| Formula | Space group | Case | Functional | Calculated energy band gap [eV] | expt. |
|---|---|---|---|---|---|
| Zn$_{3}$TeS$_{2}$ | Cc, No. 9 | - | DFT-r2SCAN | 2.05 | - |
| Mn$_{2}$Ca$_{2}$LiP$_{3}$ | Cmcm, No. 63 | - | DFT-HSE06 | 1.50 | - |
| YTe$_{2}$ | P4/nmm, No. 129 | spin polarization neglected | r2SCAN+rVV10 | 0.00 | - |
| CuSbSe2 | P3m1 | - | DFT-HSE06 | 0.63 | CuSbSe2 (Pnma): band gap 1.09 eV (approximate value) |
| CoTiO3 | R3c | - | r2SCAN+U | 2.56 | CoTiO3 (R-3): band gap 2.2 eV |
| SrBeO2 | I-42d | - | DFT-r2SCAN | 5.34 | - |
| MgZrB2O6 | P312, No. 149 | - | DFT-HSE06 | 6.23 | - |
| SrFe4V2O12 | R3m | - | r2SCANh | 2.77 | - |